DFT results

1. Rb2NiMnCl6 (P4/mmm): r²SCAN+U highest magnetic moment on any atom 4.42 μB, magnetisation μ0M 0.00 T, FM stabilisation energy against the most favourable competing order -83 meV per magnetic atom
2. cubic perovskite BaPaO3: r²SCAN highest magnetic moment on any atom 0.73 μB, magnetisation μ0M 0.00 T, FM stabilisation energy against the most favourable competing order -4 meV per magnetic atom
3. BaNi(CO3)2 (R-3c): r²SCAN highest magnetic moment on any atom 1.69 μB, magnetisation μ0M 0.00 T, FM stabilisation energy against the most favourable competing order -4.1 meV per magnetic atom
4. Zr4FeNi (I422): r²SCAN highest magnetic moment on any atom 1.68 μB, magnetisation μ0M 0.00 T, magnitude of the spin polarization at the Fermi level 0.0 %, FM stabilisation energy against the most favourable competing order -19 meV per magnetic atom